First-principles data

| Crystal | Functional | Remark | Result |
|---|---|---|---|
| single cobalt adatom on iridium (111) subjected to 3% in-plane biaxial compression | GGA-PBEsol | not checked against measurements | ΔE_hop, easy direction 0.196 eV |
| single O adatom on the Al(110) surface | GGA-PBEsol | the same calculation in r2SCAN+rVV10 missed its lab check on barriers | ΔE_hop, easy direction 0.798 eV |
| single Ti adatom on the W(100) surface | r²SCAN+rVV10 | this method missed its lab check on barriers; the slab's magnetism may be an artefact | ΔE_hop, easy direction 1.103 eV; ΔE_hop, second easiest direction 1.244 eV |
| a single S adatom on monolayer 1T-ZrS2 | rev-vdW-DF2 | the same calculation in r2SCAN+rVV10 missed its lab check on barriers | ΔE_hop, easy direction 0.552 eV |